First-principles data

Compound; Space group; System; Theory; Remark; Result
half-Heusler NbCoSb; F-43m; +0.8% biaxial strain in the (001) plane; LDA; doubtful: the average over energy may be far from the value at the Fermi level itself, and can even change the other way; density of states N(E) averaged over approximately EF ± 0.2 eV 1.512 states/eV per atom
beta-molybdenum monoboride; -; at 10 GPa; PBEsol; -; "density of states N(E) averaged over approximately EF ± 0.2 eV 0.436 states/eV per atom; average vF 5.891 10⁵ m/s"
TiHf2Si6; C222; -; PBE; -; density of states N(E) averaged over approximately EF ± 0.2 eV 0.380 states/eV per atom
ordered Hf₀.₄Zr₀.₆N; R3̄m, no. 166; -0.5% uniaxial strain along [010]; r2SCAN; -; "density of states N(E) averaged over approximately EF ± 0.2 eV 0.312 states/eV per atom; strain energy 0.382 meV/atom; stress along the uniaxial loading direction (positive for tension) -1.914 GPa"
RuFeBr₆; -; 2D sheet, +0.8% biaxial strain in its plane; PBEsol; doubtful; "density of states N(E) averaged over approximately EF ± 0.2 eV 1.216 states/eV per atom; spin polarization near the Fermi level 23.50 %; maximum site-projected spin moment 3.568 Bohr magnetons; strain energy 0.277 meV/atom; mean in-plane 2D stress (positive = tensile) 0.227 N/m"
ZrSnSe₄; -; 2D sheet, +1.2% biaxial strain in its plane; PW91; -; density of states N(E) averaged over approximately EF ± 0.2 eV 0.198 states/eV per atom
ordered Sn₀.₁Ge₀.₉; R3m, no. 160; -; GFN1-xTB (tight binding); -; "density of states N(E) averaged over approximately EF ± 0.2 eV 0.052 states/eV per atom; modulus of rigidity (Hill average) 29.08 GPa; E_VRH 76.27 GPa; C11 105.9 GPa; C12 48.92 GPa; C13 44.23 GPa"
Sn2Si; Imma; -0.5% uniaxial strain along [010]; vdW-DF; -; "density of states N(E) averaged over approximately EF ± 0.2 eV 0.111 states/eV per atom; strain energy 0.185 meV/atom; stress along the uniaxial loading direction (positive for tension) -0.347 GPa"
KCdI₃; Pm3̄m, no. 221; -; LDA; -; density of states N(E) averaged over approximately EF ± 0.2 eV 0.372 states/eV per atom
Mn₄AuZn₃; P4/mmm, no. 123; +0.5% uniaxial strain along [100]; LDA (VWN); -; "density of states N(E) averaged over approximately EF ± 0.2 eV 0.730 states/eV per atom; spin polarization near the Fermi level -33.68 %; maximum site-projected spin moment 3.489 Bohr magnetons"
CaTiO2Te; P3m1; -; WC; -; density of states N(E) averaged over approximately EF ± 0.2 eV 0.256 states/eV per atom
TiVMn₂B₂; Fmm2, no. 42; +4.5% shear strain between [010] and [100]; r2SCAN; -; "density of states N(E) averaged over approximately EF ± 0.2 eV 0.624 states/eV per atom; spin polarization near the Fermi level 0.59 %; maximum site-projected spin moment 1.919 Bohr magnetons"